Computed values

crystal & symmetry & system & functional & remark & result \\
\hline
wurtzite AlN & P63mc & Re on Al's site, net spin 4 μB at charge 0 and 5 μB at charge -1, in a metastable form at charge 0 & hybrid DFT (HSE06) & such values missed their lab check & Franck–Condon shift d$_{FC}$ in charge state 0, from the geometry of charge state -1 0.88 eV; Huang-Rhys parameter for charge state 0, from the relaxed geometry of charge state -1 33; effective vibrational energy ħΩ of the charge 0 state along the 0/-1 configuration coordinate 22 meV; Franck–Condon shift d$_{FC}$ in charge state -1, from the geometry of charge state 0 0.92 eV; Huang-Rhys parameter for charge state -1, from the relaxed geometry of charge state 0 32; effective vibrational energy ħΩ of the charge -1 state along the 0/-1 configuration coordinate 24 meV \\
alpha-quartz silicon dioxide & - & phosphorus-vacancy pair ($\mathrm{P_{Si}}$–$\mathrm{V_{Si}}$), total spin moment of 1 μB in the -2 charge state and 0 μB in the -3 charge state, with a metastable structure in the -3 charge state & HISS & one charge is never the lowest (negative U); an unsure charge correction; such values missed their lab check & Franck–Condon shift d$_{FC}$ in charge state -2, from the geometry of charge state -3 1.54 eV; Franck–Condon shift d$_{FC}$ in charge state -3, from the geometry of charge state -2 1.97 eV \\
4H-carborundum & No. 186 & ruthenium substituting for silicon, at the h site of Si, total magnetic moment 0 μ_B for q = 0 and 1 μ_B for q = -1 & hybrid DFT (HSE06) & such values missed their lab check & Franck–Condon shift d$_{FC}$ in charge state 0, from the geometry of charge state -1 0.29 eV; Huang-Rhys parameter for charge state 0, from the relaxed geometry of charge state -1 3.5; effective vibrational energy ħΩ of the charge 0 state along the 0/-1 configuration coordinate 72 meV; Franck–Condon shift d$_{FC}$ in charge state -1, from the geometry of charge state 0 0.28 eV; Huang-Rhys parameter for charge state -1, from the relaxed geometry of charge state 0 3.5; effective vibrational energy ħΩ of the charge -1 state along the 0/-1 configuration coordinate 71 meV \\
alpha-aluminium oxide & No. 167 & carbon substituting for aluminum, net magnetization 1 μB (q = +2), 0 μB (q = +1) & DD-r2SCAN & such values missed their lab check & Franck–Condon shift d$_{FC}$ in charge state +2, from the geometry of charge state +1 1.56 eV; Huang-Rhys parameter for charge state +2, from the relaxed geometry of charge state +1 23; effective vibrational energy ħΩ of the charge +2 state along the +2/+1 configuration coordinate 60 meV; Franck–Condon shift d$_{FC}$ in charge state +1, from the geometry of charge state +2 1.69 eV; Huang-Rhys parameter for charge state +1, from the relaxed geometry of charge state +2 24; effective vibrational energy ħΩ of the charge +1 state along the +2/+1 configuration coordinate 65 meV \\
anatase TiO2 & I41/amd & Mg on Ti's site, net spin 1 μB at charge -1 and 0 μB at charge -2 & hybrid DFT (HSE06) & one charge is never the lowest (negative U); from an extrapolated curve; such values missed their lab check & Franck–Condon shift d$_{FC}$ in charge state -1, from the geometry of charge state -2 1.26 eV; Huang-Rhys parameter for charge state -1, from the relaxed geometry of charge state -2 29 \\
hafnium zirconate (HfZrO$_{4}$) & No. 7 & yttrium-hydrogen pair ($\mathrm{Y_{Zr}}$–$\mathrm{H_{i}}$), net magnetization 0 μB (q = 0), 1 μB (q = -1) & DD-r2SCAN & one charge is never the lowest (negative U); from an extrapolated curve; such values missed their lab check & Franck–Condon shift d$_{FC}$ in charge state -1, from the geometry of charge state 0 1.00 eV; Huang-Rhys parameter for charge state -1, from the relaxed geometry of charge state 0 19 \\
cubic calcium difluoride (CaF$_{2}$) & No. 225 & lanthanum substituting for calcium, net magnetization 0 μB (q = +1), 1 μB (q = 0) & DFT (r2SCAN) & such values missed their lab check & Franck–Condon shift d$_{FC}$ in charge state +1, from the geometry of charge state 0 1.60 eV; Huang-Rhys parameter for charge state +1, from the relaxed geometry of charge state 0 39; effective vibrational energy ħΩ of the charge +1 state along the +1/0 configuration coordinate 35 meV; effective vibrational energy ħΩ of the charge 0 state along the +1/0 configuration coordinate 35 meV; FWHM at 0 K of the luminescence from hole capture by a centre of charge 0 0.62 eV \\
c-elemental silicon & - & bismuth-fluorine pair ($\mathrm{Bi_{Si}}$–$\mathrm{F_{i}}$), net magnetization 0 μB (q = +2), 1 μB (q = +1) & hybrid DFT (HSE06) & one charge is never the lowest (negative U); the pair isn't bound at some charges; such values missed their lab check & Franck–Condon shift d$_{FC}$ in charge state +2, from the geometry of charge state +1 0.19 eV; Huang-Rhys parameter for charge state +2, from the relaxed geometry of charge state +1 8.0; effective vibrational energy ħΩ of the charge +2 state along the +2/+1 configuration coordinate 24 meV; effective vibrational energy ħΩ of the charge +1 state along the +2/+1 configuration coordinate 14 meV; FWHM at 0 K of the luminescence from hole capture by a centre of charge +1 0.18 eV \\
monoclinic HfO2 & P21/c & Ti on Hf's site next to interstitial N, net spin 0 μB at charge -1 and 1 μB at charge -2, in a metastable form at charge -1 & DD-r2SCAN & one charge is never the lowest (negative U); such values missed their lab check & Franck–Condon shift d$_{FC}$ in charge state -1, from the geometry of charge state -2 0.96 eV; Huang-Rhys parameter for charge state -1, from the relaxed geometry of charge state -2 17; effective vibrational energy ħΩ of the charge -1 state along the -1/-2 configuration coordinate 49 meV; Franck–Condon shift d$_{FC}$ in charge state -2, from the geometry of charge state -1 1.00 eV; Huang-Rhys parameter for charge state -2, from the relaxed geometry of charge state -1 19; effective vibrational energy ħΩ of the charge -2 state along the -1/-2 configuration coordinate 47 meV \\
ZrSiO4 & I41/amd & P on Si's site, net spin 1 μB at charge -2 and 0 μB at charge -3, in a metastable form at charge -2 & DFT (r2SCAN) & it has rearranged away from the named sites; one charge is never the lowest (negative U); such values missed their lab check & Franck–Condon shift d$_{FC}$ in charge state -2, from the geometry of charge state -3 1.34 eV; Huang-Rhys parameter for charge state -2, from the relaxed geometry of charge state -3 47; effective vibrational energy ħΩ of the charge -2 state along the -2/-3 configuration coordinate 24 meV; Franck–Condon shift d$_{FC}$ in charge state -3, from the geometry of charge state -2 1.47 eV; Huang-Rhys parameter for charge state -3, from the relaxed geometry of charge state -2 36; effective vibrational energy ħΩ of the charge -3 state along the -2/-3 configuration coordinate 36 meV \\
wurtzite zinc(II) oxide & No. 186 & antimony substituting for zinc, total spin moment of 0 μB in the +3 charge state and 1 μB in the +2 charge state, with a metastable structure in the +3 charge state & HISS & one charge is never the lowest (negative U); such values missed their lab check & Franck–Condon shift d$_{FC}$ in charge state +3, from the geometry of charge state +2 1.15 eV; Huang-Rhys parameter for charge state +3, from the relaxed geometry of charge state +2 20; effective vibrational energy ħΩ of the charge +3 state along the +3/+2 configuration coordinate 54 meV; effective vibrational energy ħΩ of the charge +2 state along the +3/+2 configuration coordinate 46 meV; FWHM at 0 K of the luminescence from hole capture by a centre of charge +2 0.59 eV \\
cubic gallium(III) arsenide & - & palladium substituting for gallium, net magnetization 2 μB (q = -1), 1 μB (q = -2) & HISS & the spin is unsure; such values missed their lab check & Franck–Condon shift d$_{FC}$ in charge state -1, from the geometry of charge state -2 0.16 eV; Huang-Rhys parameter for charge state -1, from the relaxed geometry of charge state -2 12; effective vibrational energy ħΩ of the charge -1 state along the -1/-2 configuration coordinate 12 meV; Franck–Condon shift d$_{FC}$ in charge state -2, from the geometry of charge state -1 0.15 eV; Huang-Rhys parameter for charge state -2, from the relaxed geometry of charge state -1 12; effective vibrational energy ħΩ of the charge -2 state along the -1/-2 configuration coordinate 12 meV \\
beta-gallia & - & fluorine-vacancy pair ($\mathrm{F_{O}}$–$\mathrm{V_{Ga}}$), 4 O around the Ga site (mean 1.84 Å) and 3 Ga around the O site (mean 1.91 Å), M = 3 μ_B for charge +1, 2 μ_B for charge 0, charge 0 in its metastable form & hybrid DFT (HSE06) & the spin is unsure; such values missed their lab check & Franck–Condon shift d$_{FC}$ in charge state +1, from the geometry of charge state 0 1.20 eV; Huang-Rhys parameter for charge state +1, from the relaxed geometry of charge state 0 29; effective vibrational energy ħΩ of the charge +1 state along the +1/0 configuration coordinate 36 meV; Franck–Condon shift d$_{FC}$ in charge state 0, from the geometry of charge state +1 1.32 eV; Huang-Rhys parameter for charge state 0, from the relaxed geometry of charge state +1 29; effective vibrational energy ħΩ of the charge 0 state along the +1/0 configuration coordinate 40 meV \\
beta-Si3N4 & P63/m & Al on Si's site next to interstitial H, net spin 0 μB at charge 0 and 1 μB at charge -1, in a metastable form at charge -1 & DFT (r2SCAN) & one charge is never the lowest (negative U); one charge would lose its carrier to a band; from an extrapolated curve; such values missed their lab check & Franck–Condon shift d$_{FC}$ in charge state -1, from the geometry of charge state 0 1.21 eV; Huang-Rhys parameter for charge state -1, from the relaxed geometry of charge state 0 22 \\